Calculated properties

With r2SCAN, we obtain for an O atom (bonded to 1 In, 1 Ga and 1 Zn; 3.51 Å from the defect) at interstitial H (charge +1; as a hydroxyl; nearest metals Zn at 2.4 Å, In at 2.6 Å, In at 2.9 Å, In at 3.1 Å and Ga at 3.2 Å) in amorphous InGaZnO4 with a low mass density of 5.24 g cm⁻³ (remark: not checked against measurements; a learned potential made the glass; without the cell's charged background, about 0.2 eV higher per unit of positive charge; with the core hole its sign may differ) an initial-state O 1s core-level shift (CLS) from the mean O binding energy in the defect-free film of 0.12 eV and an O 1s binding energy shift without final-state effects, relative to the same atom in the absence of the defect of 0.06 eV.